Computed values

Mg-Pt-Au compound Mg₆PtAu₂ (P6̄2m, no. 189) | r²SCAN | perceptual lightness L* 90 | CIE 1976 a* coordinate 0.00 | CIELAB yellow-blue coordinate b* 2 | chroma (C*_ab) 2